Calculated properties

r²SCAN run on Sr2PdZn3Ge4 (space group P-4m2, tetragonal) finished: plasma frequency = 4.69 eV, rms Fermi velocity = 7.18 ×10⁵ m/s, resistivity times mean free path = 17.7 ×10⁻¹⁶ Ω m², lowest plasma frequency = 3.16 eV, highest plasma frequency = 5.29 eV, resistivity times mean free path along best axis = 14.0 ×10⁻¹⁶ Ω m²
r²SCAN run on La2PdAu3As4 (space group P-4m2) finished: plasma frequency = 3.48 eV, rms Fermi velocity = 5.78 ×10⁵ m/s, resistivity times mean free path = 26.8 ×10⁻¹⁶ Ω m², lowest plasma frequency = 1.75 eV, highest plasma frequency = 4.07 eV, resistivity times mean free path along best axis = 20.5 ×10⁻¹⁶ Ω m²
r²SCAN run on Mg5Ir6Sn (space group Cmmm, orthorhombic) finished: plasma frequency = 6.88 eV, rms Fermi velocity = 9.21 ×10⁵ m/s, resistivity times mean free path = 9.94 ×10⁻¹⁶ Ω m², lowest plasma frequency = 6.70 eV, highest plasma frequency = 6.99 eV, resistivity times mean free path along best axis = 9.55 ×10⁻¹⁶ Ω m²
r²SCAN run on Ba4ONF2 (space group P2/m, monoclinic) finished: plasma frequency = 3.37 eV, rms Fermi velocity = 6.14 ×10⁵ m/s, resistivity times mean free path = 26.8 ×10⁻¹⁶ Ω m², lowest plasma frequency = 3.33 eV, highest plasma frequency = 3.41 eV, resistivity times mean free path along best axis = 26.4 ×10⁻¹⁶ Ω m²